First-principles data

Within HSE06 hybrid DFT, Hf on Al's site in alpha-Al2O3 (space group R-3c) (charge 0, spin 1/2, about C3 symmetry, nucleus: Al with 6 O at 1.82 to 1.99 Å, 2.91 Å from the atom with the most spin, mean of 3 alike) (remark: the sign means little, as η is near 1) is found to have a quadrupole coupling eQVzz/h of ²⁷Al of -2.53 MHz and a field-gradient asymmetry η of 0.92.